Calculated properties

Calculations on MgGeSe3 (R-3, rhombohedral) with MACE-MPA-0 (machine-learned potential) yield a bulk modulus of 51 GPa.
Calculations on chromium ditelluride (CrTe2) (P6_3/mmc, hexagonal) with PBEsol+DMFT (remark: not the ground state) yield a largest lasting moment of a d shell in the paramagnet of 0.548 μB and a largest instantaneous moment of a d shell of 2.250 μB.